Compound, Case, Method, Remark, Log10 of the forward rate constant in s⁻¹ (200 °C), Log10 of the forward rate constant in s⁻¹ (300 °C), Log10 of the forward rate constant in s⁻¹ (400 °C), "Log10 of the backward rate constant in s⁻¹ (300 °C, per site at unit coverages)", Log10 of the reaction probability per collision from the gas (300 °C)
reaction Ru(C6H6)(chd)* → Ru(chd)* + C6H6* on Ru(0001), "chd: 1,3-cyclohexadiene", harmonic transition-state theory on optB88-vdW//rev-vdW-DF2, "the same calculation in rev-vdW-DF2 missed its lab check on barriers; the path may rise further; only an estimate, as no saddle converged", 1.9, 3.8, 5.1, -18.7, -0.1